Calculated properties

DFT-r2SCAN gives an Si atom dissolved interstitially in amorphous W2C (largest-void insertion with ionic relaxation, mean of the per-site values) (remark: not checked against measurements; a learned potential made the glass; an estimate, as the glass settled further at some sites; the glass settled further at some sites) an incorporation energy with respect to bulk Si of 0.46 eV.
optB86b-vdW on r2SCAN geometries predicts that Ni on Al's site in OsAl (space group Pm-3m) (rich limits set by the pure elements or spontaneous vacancies, ignoring other compounds) (remark: not checked against measurements) has a heat of solution of bulk nickel at the Os-rich limit of 0.65 eV and a heat of solution of bulk nickel at the Al-rich limit of 1.39 eV.
optB86b-vdW on r2SCAN geometries predicts that Li on Si's site in Ti3SiC2 (space group P63/mmc) (remark: not checked against measurements) has a Li impurity formation energy, referenced to bulk Li and bulk Si of 1.53 eV.
optB86b-vdW on r2SCAN geometries predicts that N-site Sn in tantalum(III) nitride (space group P-62m, no. 189) (chemical potentials bounded by the elemental phases or spontaneous vacancy formation, competing compounds not considered) (remark: not checked against measurements; may not be converged with the cell's size) has a heat of solution of bulk tin at the Ta-rich limit of 8.63 eV and a heat of solution of bulk tin at the N-rich limit of 11.31 eV.
r2SCAN+rVV10 on rescaled r2SCAN geometries predicts that one F atom captured by the P monovacancy in molybdenum monophosphide (space group P-6m2, no. 187) (6 Mo and 1 P around the F atom, energy to form the vacancy counted, F2 gas as the F source, removed P placed in a pure P reservoir) (remark: not checked against measurements) has an energy of solution ΔE_sol (ZPE not included) of 1.00 eV and a zero-point-corrected dissolution energy (zero-point term from r²SCAN) of 1.01 eV.
r2SCAN+rVV10 predicts that one Ar atom in Hf2Si2O5N2 glass (lowest-energy site in one cell, centered 2.55 Å from the nearest atom of the pristine glass, shortest contact Ar–O 2.77 Å) (remark: not checked against measurements; a learned potential made the glass) has a solution energy (relative to the free gas, negative if bound) of 0.84 eV and a vibrational zero-point contribution to the solution energy E_sol of 0.03 eV.
PBEsol on r2SCAN geometries gives substitutional Sc in metallic rhodium (space group Fm-3m, no. 225) (remark: not checked against measurements) an E_sol(Sc) vs. bulk Sc of -2.00 eV.
DFT-r2SCAN gives an extra Ti atom in fluorosilicate glass (SiOF) with 7% F (charge +2, Fermi level at mid-gap, mean over cells' lowest sites) (remark: not checked against measurements; the glass is a bond-switching model) an incorporation energy with respect to bulk Ti of 1.42 eV and a solution energy relative to a free Ti atom of -3.23 eV.
PBEsol on r2SCAN geometries gives an Li atom dissolved interstitially in amorphous ZrB2 (largest-void insertion with ionic relaxation, mean of the per-site values) (remark: not checked against measurements; a learned potential made the glass) an incorporation energy with respect to bulk Li of 0.20 eV.
optB86b-vdW on r2SCAN geometries predicts that Si-site La in dipalladium silicide (space group P-62m, no. 189) (most stable of the symmetry-inequivalent sites, chemical-potential limits from the pure elements or the onset of spontaneous vacancies, other compounds neglected) (remark: not checked against measurements) has a heat of solution of bulk lanthanum at the Pd-rich limit of -1.24 eV and a heat of solution of bulk lanthanum at the Si-rich limit of 0.78 eV.
PBEsol on r2SCAN geometries gives V on Si's site in Mo3Si (space group Pm-3n) (rich limits set by the pure elements or spontaneous vacancies, ignoring other compounds) (remark: not checked against measurements) a heat of solution of bulk vanadium at the Mo-rich limit of 0.22 eV and a heat of solution of bulk vanadium at the Si-rich limit of 1.70 eV.
RPBE on r2SCAN geometries gives a Pt interstitial in iridium monosilicide (space group Pnma, no. 62) (remark: not checked against measurements; it pushes an atom of Ir off its site) an E_sol(Pt) vs. bulk Pt of 1.57 eV.
PBEsol on r2SCAN geometries predicts that an Rh atom dissolved interstitially in amorphous LaAlO3 (+1 charge state, Fermi level at the middle of the gap, averaged over supercells using the most stable site in each) (remark: not checked against measurements; a learned potential made the glass) has an incorporation energy with respect to bulk Rh of 1.99 eV and a solution energy relative to a free Rh atom of -4.68 eV.
DFT-r2SCAN predicts that S trapped at a vacancy of Al in ScAl (space group Pm-3m) (S next to 1 Al and 4 Sc, including the vacancy's formation, S taken from S2 gas, removed Al referred to the pure element) (remark: not checked against measurements) has an energy of solution ΔE_sol (ZPE not included) of -1.08 eV and an E_sol (with ZPE) of -1.05 eV.
optB86b-vdW on r2SCAN geometries predicts that interstitial Fe in Zr (space group P63/mmc) (remark: not checked against measurements) has an E_sol(Fe) vs. bulk Fe of 0.82 eV.
DFT-r2SCAN gives Al-site Sn in Al3 Ni2 (space group P-3m1, no. 164) (lowest-energy inequivalent site) (remark: not checked against measurements) a Sn impurity formation energy, referenced to bulk Sn and bulk Al of 0.69 eV.
RPBE on r2SCAN geometries predicts that Ta-site Sc in tantalum(IV) carbide (space group Fm-3m, no. 225) (chemical potentials bounded by the elemental phases or spontaneous vacancy formation, competing compounds not considered) (remark: not checked against measurements) has a heat of solution of bulk scandium at the Ta-rich limit of -1.87 eV and a heat of solution of bulk scandium at the C-rich limit of -2.28 eV.
RPBE on rescaled r2SCAN geometries predicts that interstitial F in W2C (space group P-31m) (most stable site, F next to 8 C and 6 W, F taken from HF with release of H2) (remark: not checked against measurements) has an energy of solution ΔE_sol (ZPE not included) of 3.38 eV and a zero-point-corrected dissolution energy (zero-point term from r²SCAN) of 3.30 eV.
optB86b-vdW on r2SCAN geometries predicts that Si-site Pd in titanium disilicide (space group Cmcm, no. 63) (lowest-energy inequivalent site) (remark: not checked against measurements) has a Pd impurity formation energy, referenced to bulk Pd and bulk Si of -0.62 eV.
RPBE on r2SCAN geometries predicts that Nb-site Re in niobium trialuminide (space group I4/mmm, no. 139) (remark: not checked against measurements) has a Re impurity formation energy, referenced to bulk Re and bulk Nb of 1.24 eV.
PBEsol on r2SCAN geometries predicts that Ta-site vanadium in N6 Ta5 (space group P6_3/mcm, no. 193) (lowest-energy inequivalent site) (remark: not checked against measurements) has a V impurity formation energy, referenced to bulk V and bulk Ta of -0.05 eV.
DFT-r2SCAN gives one Br atom captured by the Ir monovacancy in Al1 Ir1 (space group Pm-3m, no. 221) (8 Al and 5 Ir around the Br atom, energy to form the vacancy counted, Br2 gas as the Br source, removed Ir placed in a pure Ir reservoir) (remark: not checked against measurements; the real crystal is probably full of vacancies, unlike this ideal one) an energy of solution ΔE_sol (ZPE not included) of 6.41 eV and an E_sol (with ZPE) of 6.42 eV.
PBEsol on r2SCAN geometries predicts that an interstitial Rh atom in amorphous SiOC with 9% C and no H (+3 charge state, Fermi level at the middle of the gap, averaged over supercells using the most stable site in each) (remark: not checked against measurements; the glass is a bond-switching model) has an incorporation energy with respect to bulk Rh of 8.64 eV and a solution energy relative to a free Rh atom of 1.96 eV.
HSE06 on r2SCAN geometries predicts that an interstitial Y atom in porous organosilicate glass (SiCOH) with two methyls per three Si atoms (+1 charge state, Fermi level at the middle of the gap, averaged over supercells using the most stable site in each) (remark: not checked against measurements; the glass is a bond-switching model) has a solution energy relative to a free Y atom of -5.26 eV.
RPBE on rescaled r2SCAN geometries predicts that C trapped at a vacancy of B in ZrB2 (space group P6/mmm) (C next to 3 B, including the vacancy's formation, C taken from diamond, removed B referred to the pure element) (remark: not checked against measurements) has an energy of solution ΔE_sol (ZPE not included) of 1.72 eV.
optB86b-vdW on r2SCAN geometries gives Mo-site Co in moly disilicide (space group I4/mmm, no. 139) (remark: not checked against measurements; may not be converged with the cell's size) a Co impurity formation energy, referenced to bulk Co and bulk Mo of 1.81 eV.
DFT-r2SCAN gives B-site Co in hafnium diboride (space group P6/mmm, no. 191) (chemical potentials bounded by the elemental phases or spontaneous vacancy formation, competing compounds not considered) (remark: not checked against measurements; may not be converged with the cell's size) a heat of solution of bulk cobalt at the Hf-rich limit of 1.24 eV and a heat of solution of bulk cobalt at the B-rich limit of 2.84 eV.
HSE06 on r2SCAN geometries gives an extra Ir atom in amorphous SiO2 of ordinary density, built by bond switching (charge -1, Fermi level at mid-gap, mean over cells' lowest sites) (remark: not checked against measurements; the glass is a bond-switching model) a solution energy relative to a free Ir atom of -0.49 eV.
PBEsol on rescaled r2SCAN geometries gives one Cl atom captured by the Ti monovacancy in dititanium nitride (space group P4_2/mnm, no. 136) (Cl adjacent to 5 Ti and 4 N, including the cost of creating the Ti vacancy, relative to gas-phase Cl2 and pure titanium) (remark: not checked against measurements) an energy of solution ΔE_sol (ZPE not included) of 2.94 eV and a zero-point-corrected dissolution energy (zero-point term from r²SCAN) of 2.98 eV.
DFT-r2SCAN predicts that N trapped at a vacancy of Ti in RuTi (space group Pm-3m) (N next to 1 Ru and 4 Ti, one Ru atom moved from its own site to a site of Ti, including the vacancy's formation, N taken from NH3 with release of H2, removed Ti referred to the pure element) (remark: not checked against measurements) has an energy of solution ΔE_sol (ZPE not included) of 4.22 eV and an E_sol (with ZPE) of 3.81 eV.
r2SCAN+rVV10 on rescaled r2SCAN geometries predicts that C trapped at a vacancy of V in VSi2 (space group P6222) (C next to 4 Si and 1 V, including the vacancy's formation, C taken from diamond, removed V referred to the pure element) (remark: not checked against measurements) has an energy of solution ΔE_sol (ZPE not included) of 5.21 eV.
optB86b-vdW on r2SCAN geometries predicts that Ir on C's site in WC (space group P-6m2) (rich limits set by the pure elements or spontaneous vacancies, ignoring other compounds) (remark: not checked against measurements) has a heat of solution of bulk iridium at the W-rich limit of 7.49 eV and a heat of solution of bulk iridium at the C-rich limit of 7.98 eV.